A neutral H interstitial in HfSnPtSe6 (space group Cm) (27-atom cell, from the pure elements) was studied in DFT-LDA (remark: doubtful: it includes the strain energy of another functional's geometry), where its formation energy equals 0.51 eV.
Within r2SCAN meta-GGA, a neutral Ga-on-Mn antisite (next to 4 Mn and 4 Rh) in Mn2RhGa (space group F-43m) (32-atom cell, from the pure elements) (remark: not the ground state; doubtful: it includes the strain energy of another functional's geometry) is found to have a formation energy of -0.14 eV.